## In2AlN3 in #36, (100) face, 15.3 Å film
DFT (LDA) results
remark: doubtful: it includes the strain energy of another functional's geometry
surface energy: 1.8 J/m²

## beta-Co, (001) face, 8.7 Å film
SevenNet-0 (machine-learned potential) results
surface energy: 2.1 J/m²
experimental value: Co (Fm-3m): mean surface energy = 2.282 J/m² (high temperature, near melting point)

## TiCoSi in Pnma, (010) surface, 7.3 Å film
DFT-PBE results
remark: doubtful: it includes the strain energy of another functional's geometry
surface energy: 2.6 J/m²

## alpha-Na2MgPb, (10-10) face, 17.8 Å film
WC results
remark: doubtful: it includes the strain energy of another functional's geometry
surface energy: 0.7 J/m²

## VMoN2 in #187, (11-20) face, 6.9 Å film
PET-MAD-S 1.6 (machine-learned potential) results
surface energy: 2.7 J/m²

## delafossite AgInO2 in #166, (11-20) face, 4.9 Å film
LAK results
remark: doubtful: it includes the strain energy of another functional's geometry
surface energy: 1.1 J/m²

## h-MgO in P63/mmc, (0001) surface, 6.3 Å film
rigid-ion Morse (force field) results
surface energy: 0.9 J/m²
experimental value: MgO (phase not stated): surface energy = 1.2 J/m² (single crystal, 77 K, approximate mean effective surface energy to initiate cleavage, pre-cracked and tested at -196 C, double-cantilever beam cleavage)

## Bi3SbS2Te4 in Cm, (010) surface, 8.5 Å film
DFT (LDA) results
surface energy: 0.5 J/m²